We ran HSEsol on orthorhombic Pb₂BiNbO₆ (lead bismuth niobium oxide) (space group Pmm2) and found that its theoretical E_g is 2.17 eV. When rhombohedral ordered HgSe₀.₅Te₀.₅ (space group R3m) (in the unit cell of Cd₂SeTe) is calculated with PET-MAD-S 1.6+D3(BJ) (machine-learned potential) (remark: without LO-TO splitting), the highest optical phonon frequency at Γ is 168 cm^-1. We ran PBE+U on monoclinic AgCr₃O₂F₆ (space group P2₁/c) and found that its magnetization M is 0.25 μ_B/atom. We ran MACE-MPA-0 (machine-learned potential) on Ca4BiSbO (space group I4mm) and found that its C44 is 29.28 GPa. When tetragonal Sr₂RuNbO₆ (strontium ruthenium niobium oxide) (space group I4/m) (biaxially strained by +1.5% in the (001) plane) is calculated with PBEsol+D3(BJ)-ATM, the electronic DOS in a window of about ±0.2 eV centered on the Fermi energy is 0.334 states/eV per atom, the spin polarization around the Fermi energy is -68.91 %, the largest local magnetic moment (spin contribution) is 0.560 μB, the strain-induced change in total energy is 6.199 meV atom⁻¹ and the mean biaxial stress (tension positive) is 5.256 GPa. When orthorhombic ordered Si₀.₅Ge₀.₅ (space group Pmm2) (biaxially strained by +3% in the (001) plane, cell otherwise fixed) is calculated with Tersoff (force field), the lowest Γ-point phonon frequency excluding acoustic modes (imaginary reported as negative) is 88.61 cm^-1. We ran DFT-PBE on hexagonal intermetallic AlCu (space group P6₃/mmc) and found that its electronic DOS in a window of about ±0.2 eV centered on the Fermi energy is 0.244 states/eV per atom, its average Fermi velocity is 8.808 10⁵ m/s, its isotropically averaged Drude plasma energy is 6.437 eV, its free-carrier plasma energy in the ab plane is 6.373 eV, its Drude ħω_p (c-axis component) is 6.563 eV and its ρ × λ (directional average) is 11.57 10⁻¹⁶ Ω m². We ran DFT (LDA) on CrTi4NbN6 (space group P-3m1) (+1% uniaxial strain along [0001]) and found that its electronic DOS in a window of about ±0.4 eV centered on the Fermi energy is 0.459 states/eV per atom, its spin polarization around the Fermi energy is 7.42 % and its largest local magnetic moment (spin contribution) is 1.930 μB.